DFT results

Compound, Symmetry, Theory, Remark, ΔHf [eV per atom]
monoclinic SiC₃O₈, C2, LDA, -, -1.59
BaFe2Te3, Cmcm, LDA, doubtful, -0.45
YNi, Pm-3m, PET-OMat-S (machine-learned potential), -, -0.38
MnNiSb2, P-3m1, SevenNet-l3i5 (machine-learned potential), not the ground state, -0.15
tetragonal BSbO₄, I4₁/amd, PBE, doubtful: it includes the strain energy of another functional's geometry, -1.59
Ba2SbVO6, Fm-3m, LAK, doubtful: it includes the strain energy of another functional's geometry, -2.63
tetragonal In₂SbF, P4/nmm, PBEsol, -, -0.77
monoclinic Mg₃Zn₅S₈, Pm, MACE-MPA-0+D3(BJ) (machine-learned potential), -, -1.05
cubic LiPbTiH₆, F4̄3m, WC, doubtful: it includes the strain energy of another functional's geometry, 0.09
triclinic RbK₂VO₄, P1̄, PBE+U, -, -2.30
monoclinic Cs₂BiSbTe₄, C2/m, LDA, doubtful: it includes the strain energy of another functional's geometry, -0.58
rhombohedral NbSSe, R3m, PBE+D3(BJ), -, -1.03
orthorhombic MnFe₂Co, Pmmm, r²SCAN, doubtful: it includes the strain energy of another functional's geometry, 0.15
orthorhombic Ge₃SSeTe, Imm2, PBEsol, -, -0.18
MgZnO2, Pm, PBE+D3(BJ), doubtful: it includes the strain energy of another functional's geometry, -2.03
orthorhombic LiGaSe₂ (lithium gallium selenide), Ibam, MACE-MPA-0 (machine-learned potential), -, -0.86
La2MoAl8, P4/mmm, PBE, -, -0.21
monoclinic Hg₃Bi₂S₂Cl₈, C2/m, PET-OMAD-S+D3(BJ) (machine-learned potential), -, -0.84
In2Al3NP4, R3m, PBEsol, -, -0.33
rhombohedral NbSiC₂, R3m, MACE-MPA-0 (machine-learned potential), -, 0.05
monoclinic SnSiGe₂, Cm, r²SCAN, -, 0.06
Ti3SnO8, R-3, TPSS, doubtful: it includes the strain energy of another functional's geometry, -2.57
monoclinic Zn₅Se₂Te₃, Cm, MACE-MPA-0+D3(BJ) (machine-learned potential), -, -0.49
tetragonal Hf₂SeSH₄, P4/mmm, LDA, doubtful: it includes the strain energy of another functional's geometry, -0.34
orthorhombic SrAl₃Ga, Cmmm, PBE+D3(BJ), doubtful: it includes the strain energy of another functional's geometry, -0.29
tetragonal C₅HfN₈, I4̄, PBE, doubtful: it includes the strain energy of another functional's geometry, 0.25
Ti2MoWFe8, P3m1, PET-OMat-S (machine-learned potential), -, -0.14
monoclinic PtMgSe₂, C2/m, PET-MAD-S 1.6 (machine-learned potential), -, -0.80
rhombohedral Sc₄AlN₅, R3̄m, PBEsol, -, -1.91
orthorhombic InGaAlAs₃, Imm2, SCAN, -, -0.42
tetragonal WRu₂Co, P4/mmm, MACE-MPA-0 (machine-learned potential), -, -0.02
tetragonal strontium stannate, I4/mcm, PBE, -, -2.19